| Formula | Symmetry | Functional | avg. Im ε_inter for λ from 800 to 2500 nm |
|---|---|---|---|
| ZrTaCo2Ir2Zn2 | P-4m2 | r2SCAN | 25 |
| MgIrP | Pnma | r2SCAN | 18 |
| V5GaSi2 | I4/mcm | r2SCAN | 46 |
| Ca3ScHf2P6 | C2/m | r2SCAN | 9.9 |
| Nb10Ga6C | P-31m | r2SCAN | 36 |
| Y2Pt4SnSi3 | P-4m2 | r2SCAN | 18 |
| Ba2Sr5Bi3P2 | I4/mmm | r2SCAN+rVV10 | 4.3 |
| SrNi2Sn | P63/mmc | r2SCAN | 8.3 |
| HfPdGa | P-62c | r2SCAN | 27 |
| Sc4RuGa3 | P4/mmm | r2SCAN | 21 |
| HfAu6Zn | C2/m | r2SCAN | 42 |
| 1T-TiTe2 | P-3m1 | r2SCAN+rVV10 | 22 |